DFT results

1. gaseous Y(NHMe)3⁻, doublet, anion of: tris(methylamido)yttrium: ωB97X-D3(BJ) net atomic charge of yttrium in the Hirshfeld scheme 0.17 e, Hirshfeld charge on each methylamido ligand -0.39 e, integrated spin density on the Y atom (Hirshfeld partitioning) 0.90, Hirshfeld spin population on each methylamido ligand 0.04